DFT results

| formula | space group | case | method | remark | result |
|---|---|---|---|---|---|
| monoclinic ZrO2 | P21/c | Ta on Zr's site next to interstitial O, charge 0, spin 1/2, about C1 symmetry, nucleus: O with 1 O at 2.03 Å and 3 Zr at 2.10 to 2.21 Å, 2.03 Å from the atom with the most spin | r²SCAN on HSE06 geometries | this charge is never the stable one | ¹⁷O NQCC -4.20 MHz; site spin magnetisation (Voronoi-cell integration) 0.398 electrons |
| wurtzite AlN | P6_3mc | Pt-on-Al substitution (Pt_Al), charge +1, spin 1, about C3v symmetry | HSE | - | summed spin population Σρ(Al) 0.10 electrons; summed spin population Σρ(N) 1.00 electrons; summed spin population Σρ(Pt) 0.90 electrons |